{"formula": "Ti2MnFeRuCu", "sg": "P4/nmm", "xc": "r2SCAN meta-GGA", "remark": "the magnetic order is undecided", "largest atomic magnetic moment [μ_B]": 3.75, "magnetization [T]": 0.04, "magnitude of the spin polarization at the Fermi level [%]": 6, "min(E_non-FM) − E_FM [meV per magnetic atom]": -93.1}